Calculated properties

ZrSnTeS3, sheet / r²SCAN (remark: doubtful: the cell and its end members may not have kept one structure) / E_mix (reference: ZrSnTe4 and ZrSnS4 sheets of the same type): 12.02 meV/atom